Simulation summary

CsRu2As2 (I4/mmm) | r²SCAN+rVV10 | ρ_calc 6.78 g/cm³ | E_coh 4.54 eV per atom | N(EF) 0.53 per eV per atom
Cu3Pt/Cu(111) at +2% strain, 400 °C, 100 Pa | VASP (RPBE) | lowest ΔE for place exchange with the second layer 0.16 eV | O + H reaction barrier 1.03 eV | base-10 logarithm of the cleaning time in seconds -1.18